V_O–H complex near the a-Al2O3/a-InGaZnO4 interface, 0.4 Å into the a-Al2O3 from interface 2
functional: DFT-r2SCAN
remark: one site in one model; a metastable level in HSE06; the passivant doesn't stay bonded at the defect; includes a wider rearrangement of the stack; the same calculation in HSE06 missed its lab check
thermodynamic transition level ε(+2/+1) relative to the valence band maximum of amorphous InGaZnO4: 1.30 eV

Si(001)-(2×1):H surface (termination intact outside the sites involved), band of the Ge-C stretch of CH3 bonded to Ge (one mode per cell) at the reacting site after the step SiH3CH3(g) → SiH3* + CH3* (at neighbouring atoms of two dimers in one row (bare Ge and bare Ge)), cell covering 2.4 square nanometres
functional: DFT-PBEsol
remark: not checked against measurements; the product may have lower forms; rough, from few k-points
IR intensity per cell summed over both in-plane directions: 3.7 km/mol

the gas-phase dissociation Ir(CO)(NO) → Ir(NO) + CO
functional: PBE0-D3(BJ)//ωB97X-D3(BJ)
remark: not checked against measurements
BDE(0 K): 2.75 eV

hfac adsorbed on Ru(0001), hfac: hexafluoroacetylacetonate
functional: RPBE//rev-vdW-DF2
remark: the same calculation in rev-vdW-DF2 missed its lab check
formation energy relative to H2O(g), CH4(g), HF(g) and H2(g): 11.31 eV

clean TiN(100), reaction [C6H6N]* + Ru(PhEt)(Et-chd) → [C6H6N]Ru(PhEt)* + Et-chd (Ru(PhEt)(Et-chd) = (1-ethyl-1,4-cyclohexadiene)(ethylbenzene)ruthenium) at a full inhibitor layer of aniline (bound by aniline → C6H6N* + ½ H2; 4.5 per nm²), less one molecule per cell,, A = 1.78 nm², P = 10 Pa
functional: transition-state theory on optB88-vdW//r2SCAN+rVV10
remark: not checked against measurements; from a constrained structure, not a true saddle; its electronic state is in doubt; with estimated vibrations
log₁₀ of the net reaction rate per surface site (s⁻¹) at 150 °C, side reactions ignored: -17.8
log₁₀ of the net reaction rate per surface site (s⁻¹) at 250 °C, side reactions ignored: -14.7
log₁₀ of the net reaction rate per surface site (s⁻¹) at 350 °C, side reactions ignored: -12.5

atom of copper in place of silicon at the coincidence boundary between Si-terminated (111) CoSi2 and Ta-terminated (0001) TaN of the WC structure type, substitutional at the Si site under greatest compression, 0.86 nm² per solute, 7:12 supercell matching, rotation 10.9°, in-plane strain in TaN of -2.2% and -2.2%
functional: DFT-r2SCAN
remark: not checked against measurements; an idealized interface, with no sites tried inside the TaN
energy of the segregated solute minus that of the solute on a substitutional site in bulk CoSi2: -0.33 eV

single N-for-Cu substitution in the uppermost atomic plane of Cu(111), N moves off-site on relaxation
functional: rev-vdW-DF2
height of N relative to the top atomic plane of the clean surface: -0.11 Å
shift of N from its lattice site: 1.03 Å
shortest d(N–Cu): 1.87 Å
q_Bader(N): -0.96 e
maximum atomic displacement d_max in the host: 0.34 Å

InGaZnO4 (IGZO) (space group P2/m, monoclinic), nearest-neighbor Li_Zn–Sn_In pair, ordered cation arrangement, most stable geometry at each charge q
functional: DD-r2SCAN
remark: not checked against measurements
lowest eigenvalue of the elastic dipole tensor in charge state 0 (positive for lattice expansion): -5.7 eV
middle principal value of the elastic dipole tensor Pij at q = 0 (positive = expands the crystal): -5.2 eV
largest eigenvalue of the defect force-dipole tensor at charge 0 (positive when the defect expands the lattice): -4.4 eV